First-principles data

| Crystal | Space group | System | Method | Result |
|---|---|---|---|---|
| MgCd2Hg3Se6 | P3m1 | - | SevenNet-l3i5 (machine-learned potential) | bulk modulus K 43 GPa |
| MoSnTe4 | P2/m | - | rev-vdW-DF2 | mean distance d_avg of the 6 nearest atoms from the Mo site 2.738 Å |
| InGaAlSb3 | P3m1 | uniaxially strained by +2.4% along [11-20] | GGA-PBEsol | volume per atom 31.2 A^3/atom |
| GeSnC2 | R3m | uniaxially strained by +2.4% along [0001] | DFT-LDA | density of states N(E) averaged over approximately E_F ± 0.2 eV 0.110 states/eV per atom |